{"formula": "KAgReBrCl5", "sg": "P1", "xc": "r2SCANh", "remark": "doubtful", "calculated Eg [eV]": 2.40}
{"formula": "CoCrAs2", "sg": "Pmn21", "case": "(100) surface, 5.2 Å film", "xc": "DFT-LDA", "calculated Eg [eV]": 0.00}
{"formula": "cubic RhAsS", "sg": "P213", "xc": "HSE06 hybrid DFT", "calculated Eg [eV]": 1.99, "measured": "RhAsS (phase not stated): band gap 1.2 eV"}
{"formula": "(10-10) hexagonal TiCu2 surface", "sg": "P63/mmc", "case": "4.2 Å slab", "xc": "HSE06 hybrid DFT", "calculated Eg [eV]": 0.00}